PBE+D3(BJ) gives a neutral sulfur-site vacancy (VS) (site 1 of 3) in trigonal ordered Hf0.5Zr0.5S1.5Te0.5 in P3m1 (24-atom supercell, elemental reference states) a formation energy E_f of 4.46 eV.
DFT (PBEsol) predicts that a neutral germanium self-interstitial (Ge_i) in cubic Ge3N4 in I-43d (supercell size: 28 atoms, chemical potential limit: N-rich) has a formation energy E_f of 7.39 eV.
DFT (PBE) predicts that a neutral Li interstitial in Cd6S5Te in P3m1 (36-atom cell, from the pure elements) (remark: doubtful: it includes the strain energy of another functional's geometry) has a formation energy E_f of -0.07 eV.
PBE+D3(BJ) gives a neutral selenium-site vacancy (VSe) in 1T-PtSe2 in P-3m1 (supercell size: 27 atoms, chemical potential limit: Se-rich) a formation energy E_f of 2.33 eV.
DFT (PBEsol) predicts that a neutral tellurium-site vacancy (VTe) (site 1 of 2) in trigonal Hg3SeTe2 in P3m1 (24-atom supercell, elemental reference states) has a formation energy E_f of 1.75 eV.
SCAN gives a neutral antimony self-interstitial (Sb_i) in trigonal Al5GaSb6 in P3m1 (36-atom supercell, elemental reference states) (remark: doubtful: it includes the strain energy of another functional's geometry) a formation energy E_f of 3.23 eV.
DFT (PBE) gives a neutral silicon-site vacancy (VSi) (site 2 of 2) in tetragonal LaSi2NbO8 in I-4m2 (36-atom supercell, elemental reference states) (remark: doubtful: it includes the strain energy of another functional's geometry) a formation energy E_f of 8.73 eV.
LAK predicts that neutral antisite gold on the lead sublattice (AuPb) in orthorhombic PbAu2P2 in Cmcm (30-atom supercell, elemental reference states) (remark: doubtful: it includes the strain energy of another functional's geometry) has a formation energy E_f of -0.28 eV.
r2SCAN meta-GGA predicts that a neutral nickel-site vacancy (VNi) (site 1 of 2) in monoclinic Ni2PtIrSi4 in Pm (32-atom supercell, elemental reference states) (remark: doubtful: it includes the strain energy of another functional's geometry) has a formation energy E_f of 2.08 eV.
PET-MAD-S 1.6 (machine-learned potential) gives neutral antisite sulfur on the silicon sublattice (SSi) in tetragonal SiS2 (supercell size: 24 atoms, chemical potential limit: Si-rich) a formation energy E_f of 5.82 eV.
DFT (PBEsol) predicts that a neutral Te vacancy in a sheet of WSeTe (36-atom cell, from the pure elements) has a formation energy E_f of 1.86 eV.
DFT (PBE) predicts that a neutral sulfur-site vacancy (VS) (site 1 of 5) in trigonal Zn5CdS5Se in P3m1 (36-atom supercell, elemental reference states) has a formation energy E_f of 3.49 eV.
r2SCAN meta-GGA predicts that a neutral aluminum-site vacancy (VAl) in tetragonal Al4NiCoRh2 in P4/mmm (32-atom supercell, elemental reference states) (remark: doubtful: it includes the strain energy of another functional's geometry) has a formation energy E_f of 2.70 eV.
RPBE predicts that a neutral oxygen self-interstitial (O_i) in tetragonal WO3 in P4/nmm (supercell size: 32 atoms, chemical potential limit: O-rich) (remark: doubtful: it includes the strain energy of another functional's geometry) has a formation energy E_f of 3.59 eV.
MACE-MPA-0 (machine-learned potential) gives a neutral H interstitial in TaMoN2 in P3m1 (32-atom cell, from the pure elements) a formation energy E_f of 1.19 eV.
r2SCAN meta-GGA gives a neutral gallium-site vacancy (VGa) in zinc blende GaSb (supercell size: 32 atoms, chemical potential limit: Sb-rich) (remark: doubtful: it includes the strain energy of another functional's geometry) a formation energy E_f of 1.85 eV.
DFT (PBE) predicts that a neutral lead-site vacancy (VPb) in galena (PbS) (supercell size: 32 atoms, chemical potential limit: S-rich) (remark: doubtful: it includes the strain energy of another functional's geometry) has a formation energy E_f of 0.98 eV.
r2SCAN+D3(BJ) gives neutral carbon at an interstitial site (C_i) in D019 Mg0.75Cd0.25 (supercell size: 24 atoms, chemical potential limit: Cd-rich) (remark: doubtful: it includes the strain energy of another functional's geometry) a formation energy E_f of 0.87 eV.
PET-MAD-S 1.6 (machine-learned potential) gives neutral antisite germanium on the silicon sublattice (GeSi) (site 2 of 3) in monoclinic ordered SnSi1.5Ge0.5C2 in Cm (30-atom supercell, elemental reference states) a formation energy E_f of 1.03 eV.
MACE-MPA-0 (machine-learned potential) gives a neutral carbon-site vacancy (VC) in rhombohedral NbHfCN in R3m (28-atom supercell, elemental reference states) a formation energy E_f of 1.32 eV.
DFT (PBE) predicts that a neutral silicon self-interstitial (Si_i) in trigonal Si3GeSn2 in P3m1 (24-atom supercell, elemental reference states) has a formation energy E_f of 2.47 eV.
DFT (PBEsol) gives a neutral Sb-on-P antisite in In4PSb3 in P-4m2 (32-atom cell, from the pure elements) a formation energy E_f of 0.02 eV.
spline MEAM (force field) predicts that a neutral silicon self-interstitial (Si_i) in diamond cubic Si (54-atom supercell, elemental reference states) has a formation energy E_f of 3.14 eV.
DFT (PBEsol) gives a neutral lithium-site vacancy (VLi) (13-fold site) in rhombohedral Li2Si in R-3m (supercell size: 24 atoms, chemical potential limit: Si-rich) a formation energy E_f of 0.91 eV.